Calculations on Ag2HgSnSe2S2 (C2) with r2SCAN+rVV10 yield an elastic tensor component C46 of -0.9 GPa.
With r2SCAN+rVV10, we obtain for RbTl3Br8 (C2/m) a formation enthalpy of -0.86 eV per atom.
With r2SCAN+rVV10, we obtain for caesium auride oxide (P6_3/mmc) an electron effective mass of 0.52 mₑ.
With r2SCAN+rVV10, we obtain for C12H15Cl3NO5P (P2_1) an E(VB) − E(VB−1) of 0.00 eV.
Calculations on Au6Y5La (Cmmm) with r²SCAN yield a La 5d electron count per atom (filled states) of 2.4, a lanthanum 5d band centre (filled states only, Fermi level at zero) of -2.47 eV, a La 4f electron count per atom (filled states) of 0.2, a lanthanum 4f band centre (filled states only, Fermi level at zero) of -2.19 eV, an Y 4d electron count per atom (filled states) of 2.1 and an yttrium 4d band centre (filled states only, Fermi level at zero) of -2.60 eV.
With r2SCAN+rVV10, we obtain for Pb2OI2 (C2/m) a formation enthalpy of -0.95 eV per atom.
Calculations on Re6Ba16O37 (C2/m) with r²SCAN yield an electron effective mass of 1.30 mₑ.
With r2SCAN+U, we obtain for Sr3FeRuO7 (I4mm) an elastic tensor component C11 of 257 GPa, an elastic tensor component C12 of 85.1 GPa, an elastic tensor component C13 of 79.5 GPa, an elastic tensor component C33 of 156 GPa, an elastic tensor component C44 of 65.9 GPa and an elastic tensor component C66 of 81.1 GPa.